Q: What does DFT-PBEsol give for TaNbAs2 in Pc?
A: The formation energy is -0.7 eV per atom.

Q: What does DFT-PBEsol give for La2NiP2 in I4/mmm (biaxially strained by +3% in the (100) plane)?
A: The density of states within about 0.2 eV of the Fermi level is 0.299 states/eV per atom, the energy relative to the unstrained cell is 16.16 meV/atom and the mean in-plane stress, positive in tension is 3.540 GPa.